Computed values

(10-10) surface of AlN, otherwise clean, reaction OH* + H* → O* + H2(g) (elimination from an adsorbed fragment; the group's H leaves with the other site's H, and its O atom bonds to that site) at two bonded surface atoms (Al-OH and N-H), lateral cell size 1.23 nm²
functional: transition-state theory on HSE06-D3(BJ)//r2SCAN+rVV10
remark: not checked against measurements; its electronic state is in doubt; this method's largest rise lies between other states
log₁₀ k at 1100 °C (barrier crossing, k in s⁻¹): -4.5
log₁₀ k at 1350 °C (barrier crossing, k in s⁻¹): -1.8
log₁₀ k at 1600 °C (barrier crossing, k in s⁻¹): 0.1

a-SiO2-coated a-InGaZnO4 (model structure 2), O atom (bonded to 1 H at 0.97 Å, 2 Zn at 2.00 to 2.10 Å and 1 In at 2.24 Å; bonded to the added H; 2.6 Å into the amorphous InGaZnO4 from the interface) at an O vacancy with added H and F (charge +2; 0.9 Å into the amorphous InGaZnO4 from the interface) in a stack
functional: PBEsol ΔSCF on HSE06 geometries
remark: atoms' shifts narrowly missed their lab check; one small model of the interface
XPS binding-energy shift of O 1s from the same atom's defect-free value: 2.79 eV
initial-state component of the O 1s CLS vs. the same atom in the defect-free cell: 2.10 eV
contribution of final-state screening to the oxygen 1s XPS shift compared with the same atom without the defect: 0.69 eV

adsorbate-free Mo(110), band of the bend of SiH bonded to four Mo (2 modes per cell) at the reacting site after the step SiH2* → SiH* + H* (earlier: SiH4 dissociates at its bond to H, then the fragment gives H to the face), A_cell = 1.1 nm²
functional: rev-vdW-DF2
remark: such values missed their lab check in r2SCAN+rVV10; the product may have lower forms
intensity-weighted average harmonic wavenumber: 443 cm-1

gas-phase e⁻ + SbCl3(C5H5N) → SbCl3 + [C5H5N]⁺ + 2 e⁻, py: pyridine
functional: r2SCAN-D4//ωB97X-D3(BJ)
remark: not checked against measurements
thermochemical threshold E_th(0 K): 9.35 eV

solid Re(C5H4NO)(CO)4 (C5H4NO has SMILES [O-]C=C1C=CC=N1), crystalline molecular solid, P21/c symmetry, primitive-cell Z = 4
functional: rev-vdW-DF2
remark: this method missed its lab check on differences between like compounds; a free molecule wasn't fully relaxed
change in zero-point vibrational energy (ZPVE) upon sublimation: -3.2 kJ mol⁻¹

N(CH3)2 adsorbed on Si-terminated NbSi2(10-12) precovered with 5.9 N per nm², lateral cell area: 1.53 nm²
functional: rev-vdW-DF2
remark: the surface itself rearranges; the layer has a lower arrangement that the search missed
q_Bader(ads): -0.69 e
ΔΦ_ads: -0.40 eV
highest harmonic wavenumber of the adsorbate: 3063 cm-1

GaN (space group P63mc), recoiling N atom, wurtzite structure, bonded to 4 Ga, 192-atom cell at 0 K, kicked along [-0.37 1 -0.63 0.32], 20° from pointing at a bonded neighbour, on a line that passes 0.7 Å from the Ga atom 1.8 Å ahead, one trajectory after a recoil of 29.7 eV
functional: PBEsol on r2SCAN geometries
remark: not checked against measurements
stored defect energy after relaxation: 6.79 eV

clean (111) surface of copper, one impact of a neutral 25 eV Kr atom, normal impact on a slab at 0 K, aimed 0.1 Å away from the topmost Cu, with a top Cu atom 0.10 Å off the incident axis and another Cu, 2.1 Å deep, 1.36 Å off it, signed depth from the topmost host atom, negative outward
functional: r2SCAN molecular dynamics
remark: one trajectory, not a mean
depth of the projectile at t = 78 fs: -1.17 Å
depth of the projectile at t = 121.3 fs: -1.49 Å
depth of the projectile at t = 206.9 fs: -2.51 Å
depth of the projectile at t = 331.8 fs: -4.14 Å
depth of the projectile at t = 459 fs: -5.75 Å
depth of the projectile at t = 542.7 fs: -6.72 Å

polar orthorhombic HfO2 (space group Pca2_1), complex formed by a C-on-O substitution and H in an interstitial position (C_O–H_i), charge 0, spin 1/2, on the O site with 3 Hf at a mean 2.10 Å, about C1 symmetry, nucleus: Hf with 6 O at 2.07 to 2.22 Å, 1 C at 2.14 Å and 1 H at 2.55 Å, 2.14 Å from the atom with the most spin
functional: DD-PBE0 on HSE06 geometries
remark: this charge is never the stable one; the electron may be partly the host's own; the isotropic part lacks core polarization
isotropic hyperfine coupling constant of ¹⁷⁷Hf: -25.7 MHz
axial part (A∥ − A_iso)/2 of the ¹⁷⁷Hf hyperfine tensor: 1.17 MHz

amorphous indium zinc oxide with an atomic In:Zn ratio of 1:1, O atom (neighbours Zn at 1.93 Å (which has 4 O), Zn at 2.04 Å (4 O), In at 2.21 Å (5 O), In at 2.47 Å (6 O); 2.46 Å from the defect) at an O vacancy (charge 0; the missing O was bonded to 2 In and 2 Zn; nearest metals Zn at 1.7 Å, In at 1.8 Å, In at 2.1 Å, Zn at 2.3 Å and Zn at 3.0 Å), 1 eV line broadening, absolute energy scale set by the measured peak of ZnO
functional: LAK with a full core hole on r2SCAN geometries
remark: such values missed their lab check; a learned potential made the glass
rising-edge energy at 0.25 Mb in the O K-edge absorption spectrum: 531.54 eV
O K-edge XAS centroid (528–548 eV): 537.93 eV
energy of the 1st of 2 peaks in the oxygen K-edge X-ray absorption spectrum: 533.0 eV
energy position of oxygen K-edge XANES peak 2 of 2: 537.9 eV

an N dangling bond (backed by two Al and one Ga) with S in place of the N near the interface of SiO2 on the polar faces of Al0.25Ga0.75N, 1.0 Å into the Al0.25Ga0.75N from interface 2, the N face, (000-1), of Al0.25Ga0.75N against SiO2
functional: HISS
remark: one site in one model; the defect moves or rebonds away from this site; the same calculation in HSE06 missed its lab check
(+2/+1) charge transition level above the VBM of Al0.25Ga0.75N: 0.23 eV

Al substituting for Si at the coincidence interface of Si-terminated CoSi2(111) with N-terminated WC-type TaN(0001), one solute atom per 0.86 nm², matched at 7:12 surface cells, rotated by 10.9°, TaN strained by -2.2% and -2.2%
functional: r2SCAN
remark: not checked against measurements; an idealized interface, with no sites tried inside the TaN; a lower structure may exist; the clean interface may be only metastable
E_seg,min (from a substitutional site in bulk CoSi2, negative if bound): -0.88 eV

amorphous phase of In-Ga-Zn-O with 1:4:1 cation stoichiometry, O atom (neighbours Ga at 1.84 Å (which has 4 O), In at 2.05 Å (5 O), Zn at 2.06 Å (5 O)), defect-free quenched model 6 in its rearranged, lower-energy state, convolved with a 1 eV broadening function, energy axis calibrated on the observed ZnO peak
functional: r2SCAN with half a core hole
remark: not checked against measurements; a learned potential made the glass
peak absorption cross section at the oxygen K edge (1st peak out of 4): 1.02 Mb
O K-edge absorption cross section at the 2nd of 4 peaks: 0.76 Mb
maximum cross-section of the 3rd of 4 peaks in the O K-edge absorption spectrum: 0.56 Mb
O K-edge absorption cross section at the 4th of 4 peaks: 0.64 Mb

TaP (space group I4_1md), brittle cleavage parallel to the (100) crystallographic plane, NbAs-type structure, a cut that shares one atomic plane's atoms between the two sides, with P outermost on one side and Ta and P on the other
functional: r2SCAN+rVV10 on r2SCAN geometries
remark: not checked against measurements; r2SCAN probably overstates the clean faces' magnetism
ideal work of separation W_sep to create two unrelaxed surfaces: 6.92 J/m^2
σ_max of the rigid traction–separation curve (estimated at the r²SCAN peak position): 43.9 GPa

amorphous indium zinc oxide (In:Zn = 1:3 in atomic ratio) with interstitial oxygen, site whose q = 0 relaxed structure is a peroxide, cation distances 1.98 Å (Zn) and 2.00 Å (Zn) for one O, 1.99 Å (Zn) and 2.14 Å (In) for the other
functional: DD-PBE0
remark: a learned potential made the glass; not checked against measurements, and a related check on crystals missed; a single hole may be bound too weakly; one site in one model; includes a lasting rearrangement of the glass
(0/-1) defect level below the bottom of the conduction band: 0.32 eV
(-1/-2) defect level below the bottom of the conduction band: 1.39 eV
(0/-1) defect level above the top of the valence band: 2.53 eV
(-1/-2) defect level above the top of the valence band: 1.46 eV

bixbyite-structure Y2O3(111) slab, originally clean, partially S-exchanged (4.6 O per nm² replaced), reaction O(surface) + 1/2 S2(g) → S(surface) + 1/2 O2(g), A = 1.94 nm² per surface cell
functional: r2SCAN+rVV10
remark: not checked against measurements; a rebuilt layer, which a real surface needn't reach
mean energy of reaction for building up this coverage from zero: 1.70 eV

OCFO adsorbed on Ir(100)
functional: rev-vdW-DF2
shortest O–Ir bond length between adsorbate and surface: 2.10 Å
adsorbate O–C bond length: 1.26 Å
adsorbate C–F bond length: 1.33 Å

O vacancy with 2 added F atoms near the amorphous HfO2/amorphous In2O3 interface, in the amorphous In2O3, 0.6 Å away from interface 1
functional: r2SCAN
remark: one site in one model; a lower state of another sort isn't counted; a lower structure may be missing; not checked against measurements
E_bind (>0 if bound) with respect to 2 separate F_i at 5.8 Å inside a-In2O3, E_F at the a-In2O3 valence-band maximum: 2.14 eV

a bilayer of α-In2Se3-type In2S3 (fourfold side up) on α-In2Se3-type In2S3 (fourfold side down) in AbBcA AcBbA stacking, at -4% biaxial strain, sites lettered from the bottom, anions in capitals
functional: r2SCAN+rVV10
remark: not checked against measurements; a layer's own planes slip at some shifts, so it may keep its form only by symmetry
energy difference relative to the AbBcA BaCcB stacking configuration: 76.23 meV per unit cell
perpendicular distance between facing atomic planes of neighbouring layers: 3.723 Å

zinc-blende BN, Pt in an interstitial position (Pt_i), chemical potentials referenced to the elemental phases
functional: rev-vdW-DF2 with HSE06 band edges
remark: a lower state may be missing; the guest may have taken a host atom's site; not converged with the cell's size; not checked against measurements
defect formation energy at mid-gap: 19.04 eV
most stable charge state with the Fermi level at midgap: 0.00 e

clean β-Si3N4(0001) slab, C atom (bonded to 2 F and 2 C; C-F 1.33 Å, C-C 1.57 to 1.58 Å; one of 3 alike) of intact adsorbed octafluorocyclobutane, at a coverage of 0.67/nm²
functional: r2SCAN ΔSCF on r2SCAN+rVV10 geometries
remark: not checked against measurements; the surface is metastable, as it has a lower form; at best metastable, as a reacted form is lower
initial-state part of the C 1s shift (relative to C bonded to 2 F and 2 C in gaseous C4F8): 0.86 eV

ZnTe (space group F-43m), Na substituting for Zn at an undissociated screw dislocation, b = 1/2⟨110⟩, u = ⟨110⟩, minimum-energy core found, linear defect density of one per 17.3 Å
functional: HSE06 on r2SCAN geometries
remark: the same calculation in r2SCAN missed its lab check in Si
segregation energy to the dislocation with E_F at VBM + 0.13 eV, sign chosen so that positive means attraction: 1.73 eV
segregation energy to the dislocation with E_F at VBM + 1.84 eV, sign chosen so that positive means attraction: 0.87 eV

reaction of RhCl(PF3)2 with H2O2 to form Rh(OOH)(PF3)2 and HCl in the gas phase
functional: ωB97X-D3(BJ)
d(Rh–O) of the new bond in the first product: 1.98 Å
MBO of the newly formed Rh–O bond in product 1: 0.95
Hirshfeld charge q(Rh) in the first product: 0.11 e
H–Cl internuclear separation for the new bond in the second-listed product: 1.28 Å
Mayer bond order of the new H-Cl bond in the second product: 0.99

gas-phase dissociative ionization e⁻ + ZrF(NMe2) → ZrF + NMe2⁺ (rearranged) + 2 e⁻
functional: PBE0-D3(BJ)//ωB97X-D3(BJ)
remark: not checked against measurements; a ground state's spin is unsure
thermochemical threshold E_th(0 K): 9.88 eV

germanium dangling bond with two Si back-bonds and one Ge back-bond near the SiO2/Si0.25Ge0.75(001) interface, Si0.25Ge0.75 relaxed, 0.9 Å into the Si0.25Ge0.75 from interface 1, total charge 0, reaction: Ge• + H2O → Ge-OH + H
functional: RPBE + transition-state theory with a kT/h prefactor
remark: one path at one site in one model; the released atom ends up bonded, not free; the products have a lower arrangement; not checked against measurements
log10(k_reverse [s⁻¹]) at 125 °C, incl. ZPE: 9.0
log10(k_reverse [s⁻¹]) at 400 °C, incl. ZPE: 10.8

AlH(CH3)2(ads) → Al(CH3)2(ads) + H(ads) on Me-amd-precovered (3.0 nm⁻²) Al/Ni-terminated NiAl(110), 1.64 nm² cell, Me-amd: N,N'-dimethylacetamidinate
functional: optB88-vdW//rev-vdW-DF2
remark: the same calculation in rev-vdW-DF2 missed its lab check on clean surfaces' barriers
energy barrier for the surface reaction from the adsorbed initial state: 0.02 eV
reverse activation barrier from the separately adsorbed products: 0.65 eV
E_TS relative to the gas-phase reactant: -0.89 eV

orthorhombic (Pca2_1) Hf0.5Zr0.5O2(001) ferroelectric capacitor with Nb-terminated NbN(111) electrodes at zero bias, 8 cation planes thick, ordered alloy, rock-salt NbN strained to fit the film, abrupt single-domain model, polarization counted from cubic fluorite, polarized from bottom to top, with one O moved from the film's outermost layer into the electrode at the top interface, one per 79 Å², neutral cell
functional: r2SCAN+rVV10
remark: not checked against measurements; an electrode reconstructed
relaxed d_min(O–N) for the moved O: 2.82 Å

SiC (space group F-43m), one-dimensional strain normal to (100), laterally clamped
functional: r2SCAN
deformation energy ΔE at 18% strain in tension: 393.8 meV/atom
deformation energy ΔE at 21% strain in tension: 525.4 meV/atom
deformation energy ΔE at 24% strain in tension: 671.8 meV/atom
deformation energy ΔE at 27% strain in tension: 831.2 meV/atom
deformation energy ΔE at 30% strain in tension: 1001.8 meV/atom

Zr single atom + 2 V_Se2 (adjacent columns) in free-standing 1H-MoSe2 monolayer
functional: rev-vdW-DF2 on r2SCAN+rVV10 geometries
remark: the same calculation in r2SCAN+rVV10 missed its lab check
energy at the top of the pass-through barrier, relative to the atom far from the sheet: -6.23 eV
transition-state energy for passing through the sheet, relative to an adatom on the pristine sheet: -3.65 eV

dissociation of Co(CH2CHCH2)(CO)3* into Co(CH2CHCH2)(CO)2* and CO* on the Si-terminated CoSi2(111) slab precovered by CH3 at 5.4 per nm², lateral cell area: 1.49 nm²
functional: harmonic transition-state theory on r2SCAN+rVV10//rev-vdW-DF2
remark: the same calculation in rev-vdW-DF2 missed its lab check on clean surfaces' barriers; the surface itself rearranges; any barrier to entering the layer is left out; only an estimate, as no saddle converged; may be too fast, as any rise to the separated fragments isn't counted
log10 of the reactive sticking probability at 300 °C, assuming no blocking by the layer: -0.4

tetragonal (P42/nmc) HfO2 with Ca on 6.25% of the cation sites and compensating vacancies on 3.12% of the O sites, clamped to the polar phase's (111) plane at +2% biaxial strain, in its own lowest orientation, one quasi-random Hf30Ca2O62 cell
functional: HSE06 on r2SCAN+rVV10 geometries
remark: not checked against measurements; the tetragonal cell is distorted, and is tetragonal only on average
HOMO energy relative to the polar Pca2_1 film, anion-aligned: 0.04 eV
conduction-band-minimum shift from the polar Pca21 film's value, anion-aligned: 0.68 eV

reaction NiCp2* + H* → Ni(Cp)* + CpH* on Ni(111)
functional: harmonic transition-state theory on RPBE//rev-vdW-DF2
remark: the path may rise further; only an estimate, as no saddle converged
base-10 logarithm of the per-site forward rate constant in s⁻¹ at 200 °C and unit coverages: 3.1
base-10 logarithm of the per-site forward rate constant in s⁻¹ at 300 °C and unit coverages: 4.6
base-10 logarithm of the per-site forward rate constant in s⁻¹ at 400 °C and unit coverages: 5.7
log10 of the reverse reaction rate per site in s⁻¹ at unit coverages and 300 °C: -2.5